DFT results

- Co15Ge2Si3 (space group P4/mmm): DFT-r2SCAN ΔHf -0.13 eV/atom
- monoclinic Nb6C5: DFT-r2SCAN ΔHf -0.70 eV/atom
- LaSc(BO3)2 (space group R-3): DFT-r2SCAN ΔHf -3.30 eV/atom
- Th2Te3Se (space group P2_1/m): r²SCAN+rVV10 ΔHf -1.62 eV/atom
- PtGe2 (space group Fm-3m): DFT-r2SCAN ΔHf -0.27 eV/atom
- HgOS (space group P2_1): r²SCAN+rVV10 ΔHf -0.69 eV/atom
- In2W3O12 (space group P2_13): DFT-r2SCAN ΔHf -2.16 eV/atom
- Ce3O (space group P4/nmm): DFT-PBEsol ΔHf -1.39 eV/atom
- YAgSb2 (space group P4/nmm): DFT-r2SCAN ΔHf -0.70 eV/atom
- Ag2Ga2SeS3 (space group C2): DFT-r2SCAN ΔHf -0.61 eV/atom
- NiZr2Te4 (space group Pm): DFT-r2SCAN ΔHf -0.94 eV/atom
- SrCa2MoO6 (space group P-1): DFT-r2SCAN ΔHf -2.91 eV/atom
- Ga2BAs3O12 (space group P6_3/m): DFT-r2SCAN ΔHf -1.69 eV/atom
- Ti6PdAu (space group Pm-3): DFT-r2SCAN ΔHf -0.36 eV/atom
- CsDyTe2 (space group R-3m): DFT-HSE06 ΔHf -1.60 eV/atom
- BaPbSb2(PO4)4(P2O7) (space group P3): r²SCAN+rVV10 ΔHf -2.16 eV/atom
- Ga2Si2O7 (space group C2/c): DFT-r2SCAN ΔHf -2.57 eV/atom
- KNa7(C2O4)4 (space group P1): r²SCAN+rVV10 ΔHf -1.67 eV/atom
- TaVMo4 (space group Cmmm): DFT-r2SCAN ΔHf -0.13 eV/atom
- KThPa2O3N3 (space group C2/m): r²SCAN+rVV10 ΔHf -2.65 eV/atom
- PbMg15Te16 (space group P-4m2): DFT-r2SCAN ΔHf -1.00 eV/atom
- zircon-type DyVO4: DFT-r2SCAN ΔHf -3.32 eV/atom
- Ca3Ag2Ga9 (space group Immm): OFR2 ΔHf -0.42 eV/atom
- AlSi2P (space group R3m): r²SCAN+rVV10 ΔHf -0.28 eV/atom